When a molybdenum dopant on an aluminum site (MoAl) in alpha-Al$_2$O$_3$ (space group R$\bar{3}$c) (-1 charge state, S = 1, near-C3 symmetry) is calculated with HSE06, the net spin magnetization summed over all Al sites is 0.04 electrons, the net spin magnetization summed over all Mo sites is 1.59 electrons and the net spin magnetization summed over all O sites is 0.36 electrons.
When the transformation of HOCl plus SiH$_3$(GeH$_3$) into HCl plus SiH$_3$(OGeH$_3$) under aqueous conditions (1 mol dm⁻³ in pure water, undissociated forms, no explicit solvent) is calculated with ωB97M-V/SMD//B3LYP-D4 (remark: checked against only a few measurements), the reaction free energy at 25 °C is -342.4 kJ mol⁻¹ and the reaction electronic energy is -346.2 kJ mol⁻¹.
We ran r2SCAN-D4//ωB97X-D3(BJ) on gaseous NbCl4(OtBu) (name: (tert-butoxo)tetrachloroniobium) (remark: not checked against measurements) and found that its vertical ionization energy is 9.68 eV, its vertical EA is 2.04 eV, its EA_ad is 2.46 eV and its negative-ion vertical detachment energy is 2.63 eV.
We ran HSE06 on a near-interfacial C atom occupying one Si site in a stack of SiO$_2$ on the polar planes of 4H-SiC (2.3 Å into amorphous SiO$_2$ from interface 2 (C face, (000$\bar{1}$), of 4H-SiC), site bonded to 4 O) (remark: one site in one model; includes a wider rearrangement of the stack; involves a charge that breaks a bond of the interface's own; not converged with the cell's size; this method missed its lab check) and found that its 0/-2 trap level above the valence band edge of 4H-SiC is 2.72 eV, its E$_C$ − ε(0/-2) of 4H-SiC is 0.41 eV, its E$_t$ − E$_v$ (0/-2), a-SiO$_2$ is 4.99 eV and its trap depth below the conduction band of amorphous SiO$_2$, 0/-2 transition is 2.49 eV.
We ran r2SCAN on r2SCAN+rVV10 geometries on an O atom (bonded to C, and to W of the surface) of intact adsorbed W(CO)6 on bare W(110) (coverage 0.88 per nm²) (remark: partly dissociated, with a bond stretched by over 18%; at best metastable, as a reacted form is lower) and found that its Bader atomic charge q(O) in the electronic ground state is -1.17 e, its Bader atomic charge q(O) in the core-hole final state, hole charge counted is -0.77 e and its ΔN$_{Bader}$ of the adsorbate (core-hole state minus ground state, overestimates charge transfer) is 0.87.
When a surface Hf atom (bonded to 6 O, and to N of the adsorbate; 1.5 Å below the adsorbate-free surface's top heavy atom) beside the adsorbed product of the step O-H* + Ta(NMe2)5 → O-Ta(NMe2)4* + HNMe2 on hydroxylated m-HfO$_2$($\bar{1}$11) slab with 2.3 singly coordinated and 2.3 bridge-bonded OH groups per nm² of surface (0.76 nm⁻² coverage) is calculated with r2SCAN ΔSCF on r2SCAN+rVV10 geometries (remark: its lab check passed, but had no case like this; its calibration, in a metal, may not carry over; the product may have lower forms; less sure for a transition metal in a compound), the Hf 4f7/2 binding energy (referenced to the vacuum level of the adsorbate-free surface, calibrated to one measured line) is 21.33 eV.
We ran optB88-vdW//rev-vdW-DF2 on Co/Si-terminated CoSi$_2$(110) with adsorbed SiN(CH$_3$)$_2$ (remark: the same calculation in rev-vdW-DF2 missed its lab check) and found that its formation energy relative to CH$_4$(g), NH$_3$(g), SiH$_4$(g) and H$_2$(g) is 0.51 eV.
When As on Y's site in cubic Y2O3 (space group Ia-3) (on the 8a site with 6 O neighbours at a mean 2.28 Å) is calculated with r²SCAN (remark: this charge state isn't settled), the d$_{min}$(As–O), q = -4 is 2.18 Å and the distance of the As atom from the lattice site, charge -4 is 1.26 Å.
We ran r2SCAN+rVV10 on adsorbed W(CO)$_6$ on β-Ga$_2$O$_3$(010) after fluorination to 2.9 terminal plus 8.7 bridging F per nm² (associative (non-dissociative) adsorption at 0.73 nm⁻²) (remark: the surface is metastable, as it has a lower form) and found that its surface distortion energy is 0.11 eV, its deformation energy of the adsorbate is 0.09 eV, its interaction energy of the deformed adsorbate and surface is -1.30 eV and its non-local dispersion part of the adsorption energy is -0.54 eV.
When an O atom (bonded to 2 Ga and 2 Zn; 3.68 Å from the defect) at interstitial H (charge -1; as a hydroxyl; nearest metals Ga at 2.3 Å, Zn at 2.4 Å, Ga at 2.5 Å, Ga at 2.5 Å and Zn at 2.7 Å) in amorphous Ga-Zn mixed oxide with a molar Ga-to-Zn ratio of 2:1 is calculated with HSE06 on r2SCAN geometries (remark: such values missed their lab check; a learned potential made the glass; metals trap two of the electrons; includes a lasting rearrangement of the glass), the ¹⁷O C_Q is 3.06 MHz.
We ran BEEF-vdW on rev-vdW-DF2 geometries on an ordered monolayer of the carboxylic acid C19H38O2 (R-COOH → RCOO* + H*, R = octadecyl, H* on a surface anion) on bare tetragonal SrTiO3(001), SrO-ended (3.3 molecules per nm², 1 per cell) (remark: not checked against measurements) and found that its per-molecule reaction energy ΔE$_r$ (from the uncoated surface and gaseous reactant, ΔE$_r$ < 0 favorable) is -3.29 eV.
When a Cl atom (in Cl2MoO2; bonded to Mo; one of 2 alike) of reacted MoO2Cl2 (turned into BrCl2MoO2 (with Br from the slab, on Si)) on Si(100)-(2×1), with one Br on each dimer atom (coverage 0.85 per nm²) is calculated with r2SCAN ΔSCF on r2SCAN+rVV10 geometries (remark: its lab check passed, but had no case like this; other products may be lower; less sure, as electrons probably drifted into a level that the hole pulls down), the Cl 2p3/2 binding energy (referenced to the vacuum level of the adsorbate-free surface, calibrated to one measured line) is 203.46 eV.
When an O atom (bonded to 2 In and 1 Ga; 3.42 Å from the defect) at an O vacancy (charge +2; the missing O was bonded to 3 In and 1 Ga; nearest metals In at 2.0 Å, In at 2.2 Å, Ga at 2.4 Å, In at 2.8 Å and Zn at 3.6 Å) in amorphous InGaZnO4 of low density (4.75 g/cm³) is calculated with HSE06 on r2SCAN geometries (remark: such values missed their lab check; a learned potential made the glass; includes a lasting rearrangement of the glass), the ¹⁷O C_Q is 5.27 MHz.
When an O atom (bonded to 4 In at 2.13 to 2.30 Å) in amorphous In-Zn oxide (In:Zn = 5:1) (defect-free, quenched sample 5) is calculated with r2SCAN with semicore states (remark: such values missed their lab check; a learned potential made the glass), the ¹⁷O C_Q is -1.50 MHz.
When a Ga atom (neighbours O at 1.82, 1.86 and 1.88 Å; H at 1.61 Å; nearest metal Ga at 3.14 Å; 1.61 Å from the defect) at an O vacancy holding one H (charge +1; as H on metal; the missing O was bonded to 2 In and 1 Ga; nearest metals Ga at 1.9 Å, In at 2.3 Å, In at 2.6 Å, In at 3.2 Å and In at 3.4 Å) in amorphous In-Ga mixed oxide with a molar In-to-Ga ratio of 2:1 is calculated with HSE06 on r2SCAN geometries (remark: such values missed their lab check; a learned potential made the glass), the ⁷¹Ga quadrupolar coupling constant C_Q is -15.7 MHz and the η (EFG) is 0.78.
When the reaction Ti-O + NH3 → Ti-NH2 + H-O of one molecule with one Ti-O bond in amorphous TiSi2O6 (at one 1.82 Å bond picked for a low transition state, with the attacked Ti bonded to 6 O, and the leaving O to 1 Si and 1 Ti at an angle of 140° to the bond, in the product) is calculated with r2SCAN+rVV10 (remark: a learned potential made the glass; other bonds change too; the attacked bond doesn't fully break), the Ti–O distance (attacked atom to leaving atom) is 2.06 Å, the distance between the attacked Ti and the N of the molecule is 2.08 Å, the separation of the migrating hydrogen from the molecule-derived nitrogen is 3.34 Å and the distance between the leaving O and the transferred H is 0.99 Å.
When an O atom (bonded to 3 In and 1 Zn; 3.49 Å from the defect) at interstitial H (charge +1; as a hydroxyl; nearest metals Ga at 2.2 Å, Zn at 2.4 Å, Zn at 2.6 Å, Ga at 2.9 Å and In at 2.9 Å) in amorphous multicomponent oxide with In, Ga and Zn cations in a mole ratio of 2:1:3 is calculated with LAK on r2SCAN geometries (remark: such values missed their lab check; a learned potential made the glass), the ¹⁷O C_Q is 3.48 MHz.
When carbon trapped by the molybdenum vacancy in cubic Mo$_3$Al (space group Pm$\bar{3}$n) (C coordination: 4 Mo + 2 Al, incl. E$_f$(V_Mo) vs. elemental Mo, C source: CH$_4$, H$_2$ released) is calculated with PBEsol on rescaled r2SCAN geometries (remark: not checked against measurements), the energy of solution ΔE$_{sol}$ (ZPE not included) is 5.36 eV and the ZPE-corrected solution energy (ZPE from r2SCAN) is 4.78 eV.
When an N atom (in C6H18N3Sn; bonded to 2 C and Sn) of the adsorbed product of the step Sn(NMe2)4 → Sn(NMe2)3* + NMe2* on bare wurtzite ZnO(10-10) (coverage 0.75 per nm²) is calculated with r2SCAN+rVV10 (remark: the product may have lower forms), the minimum N–C bond length is 1.44 Å, the length of the longest nitrogen–carbon bond is 1.45 Å, the N–Sn bond length is 2.05 Å and the perpendicular height above the outermost heavy atom of the adsorbate-free substrate is 3.2 Å.
When the hydrogen-gallium pair ($\mathrm{H_{i}}$–$\mathrm{Ga_{Si}}$) in zinc-blende Si$_{0.5}$Ge$_{0.5}$ (ordered-alloy cell, spin magnetization 1 μB with defect charge -1 and 0 μB with defect charge -2, defect charge -1 taken in a metastable atomic arrangement) is calculated with DD-r2SCAN (remark: one charge is never the lowest (negative U); the pair isn't bound at some charges; depends on the cell's size; such values missed their lab check), the relaxation energy in charge state -1, from the equilibrium geometry of charge state -2 is 0.09 eV, the Huang–Rhys factor S for relaxation in charge state -1 from the geometry of charge state -2 is 5.2, the effective phonon energy at charge -1, -1/-2 configuration coordinate is 17 meV, the relaxation energy in charge state -2, from the equilibrium geometry of charge state -1 is 0.11 eV, the Huang–Rhys factor S for relaxation in charge state -2 from the geometry of charge state -1 is 5.7 and the effective phonon energy at charge -2, -1/-2 configuration coordinate is 19 meV.
We ran PBE0-D3(BJ)/SMD//B3LYP-D4 on the Zr-O hydrolysis step in acidic wet etching of ZrO$_2$ (modeled by the Zr(OH)$_3$-OZr(OH)$_3$ cluster) with aqueous H$_3$O⁺ (3 extra explicit H2O, [etchant] = 1 M, hydrolysis pathway) (remark: this method missed its lab check; the metal has fewer neighbors than in many solids, so may react far more easily than its film; the metal may hold too few waters; ωB97M-V's barriers on metals are below measured ones; forms with a further bridge, which can be much lower, were left out) and found that its Gibbs free energy barrier at 25 °C (largest rise from the reactants or any preceding minimum) is 44.2 kJ mol⁻¹.
When the reaction Zn(dmae)* + F* → Zn vacancy + ZnF(dmae)(g) (dmae = 2-dimethylaminoethoxide) at a top Zn atom (originally bonded to 5 F) on ZnF$_2$(110) slab (1.65 nm² surface cell) is calculated with ωB97M-V//r2SCAN+rVV10 (remark: not checked against measurements), the energy cost of releasing the etch product from the surface into the gas phase is 4.78 eV.
We ran r2SCAN+rVV10//rev-vdW-DF2 on the reaction Mo((CH3)3CN)2Cl2(g) + 2 Al(CH3)3(g) → Mo(s) + 2 Al(CH3)2Cl(g) + 2 CH3C(CH2)CH3(g) + 1/2 HCN(g) + 3/4 H2(g) + 3/4 N2(g) + 3/2 CH4(g) (remark: this method missed its lab check, putting depositions too far uphill) and found that its ΔE$_{elec}$ of reaction is 0.56 eV, its free energy of reaction, ΔG$_r$, at 200 °C and a partial pressure of 1 bar for each gas is -2.86 eV, its free energy of reaction, ΔG$_r$, at 300 °C and a partial pressure of 1 bar for each gas is -3.49 eV and its free energy of reaction, ΔG$_r$, at 400 °C and a partial pressure of 1 bar for each gas is -4.12 eV.
We ran r²SCAN on a single interstitial Zr atom in a-TiN (initial guess: largest voids, structure relaxed, mean across sites) (remark: this method missed its lab check; a learned potential made the glass; an estimate, as the glass settled further at some sites; single hops understate the barrier to diffusion) and found that its E$_{sol}$ at the saddle point of the easiest hop, referenced to bulk Zr is 0.74 eV.
We ran PBEsol on the band of the Si-O stretch of OH bonded to Si (mixed with the antisymmetric Si-N stretch of NH bonded to two Si; one mode per cell) at the reacting site after the step O-H* + HfCl4 → O-HfCl3* + HCl on OH/NH-terminated β-Si$_3$N$_4$(0001) (6.0 OH nm⁻², 6.0 NH nm⁻²) (cell area 1.5 nm²) (remark: such values missed their lab check in r2SCAN+rVV10; the product may have lower forms) and found that its harmonic vibrational wavenumber ν̃ is 878 cm⁻¹.
When the nitrogen-nitrogen pair (NO–NO) in argutite (GeO$_2$) (-1 charge state, S = 1/2, symmetry close to C1) is calculated with DD-PBE0 on HSE06 geometries, the net spin magnetization summed over all Ge sites is -0.02 electrons, the net spin magnetization summed over all N sites is 0.93 electrons and the net spin magnetization summed over all O sites is 0.09 electrons.
When the aqueous-phase conversion of [CeF3(H2O)5]⁺ to [CeF3(OH)(H2O)3] with release of H2O and H⁺ is calculated with LC-ωPBE-D3(BJ)/SMD//B3LYP-D4 with no outer waters and a literature proton hydration energy (remark: the same calculation in ωB97M-V/SMD missed its lab check; the method's mean absolute error on like measurements is 4.1 log units), the pK_a at 25 °C is 3.2.
When a Ga atom (bonded to 4 O; 2.80 Å from the defect) at interstitial H (charge -1; as a hydroxyl; nearest metals Zn at 2.3 Å, In at 2.5 Å, Ga at 2.8 Å, In at 3.0 Å and Zn at 3.2 Å) in amorphous In-Ga-Zn oxide (In:Ga:Zn = 5:1:6) is calculated with HSE06 on r2SCAN geometries (remark: such values missed their lab check; a learned potential made the glass; it may ionize in a larger cell; metals trap two of the electrons, and in HSE06 such forms are almost never as stable as charge +1; includes a lasting rearrangement of the glass), the ⁷¹Ga quadrupolar coupling constant C_Q is -7.8 MHz.
When an O atom (bonded to 1 In and 2 Ga; 2.63 Å from the defect) at an O vacancy with one H 2.1 Å away (charge -1; as H on metal; the missing O was bonded to 2 Ga and 1 Zn; the metals nearest to the vacant site are Ga at 1.4 Å, Ga at 1.4 Å, Zn at 2.1 Å, In at 3.1 Å and Zn at 3.1 Å) in amorphous In-Ga-Zn oxide (In:Ga:Zn = 1:1:2) is calculated with HSE06 on r2SCAN geometries (remark: such values missed their lab check; a learned potential made the glass; metals trap two of the electrons, and in HSE06 such forms are almost never as stable as charge +1), the ¹⁷O C_Q is 6.08 MHz.
We ran HSE06 (relaxed in HSE06) + transition-state theory with r2SCAN prefactors on H_i in a-Sn-Zn-O (Sn:Zn = 1:1) (S5 (155-atom structural model)) (remark: a learned potential made the glass; the activation energy is too high, to judge by measurements on In-Ga-Zn oxides) and found that its activation energy E$_a$ for diffusion of the defect with charge +1 between 100 and 400 °C is 1.18 eV and its log10 of the diffusion pre-exponential factor D$_0$ in cm²/s, charge state +1, 100 to 400 °C is -1.8.
We ran optB88-vdW on rev-vdW-DF2 geometries on an ordered monolayer of the carboxylic acid C13H26O2 (R-COOH → RCOO* + ½ H2, R = dodecyl) on β-Mo$_2$N, clean (001) surface (remark: this kind of calculation missed its lab check; r2SCAN+rVV10's magnetism here may be an artefact) and found that its surface density that minimises the energy per molecule, of the two values 3.69 and 5.54 is 5.54 molecules/nm².
When the reaction Rh(acac)(cod)* → Rh(CH3C(O)CHC(CH2)O)(cod)* + H* on Rh(211) precovered with 7.9 O per nm² (1.78 nm² cell, acac: acetylacetonate, cod: 1,5-cyclooctadiene) is calculated with harmonic transition-state theory on RPBE//rev-vdW-DF2 (remark: may be too fast, as any rise to the separated fragments isn't counted), the log10(reaction probability per collision from the gas) at 300 °C, site blocking by the layer ignored is -24.4.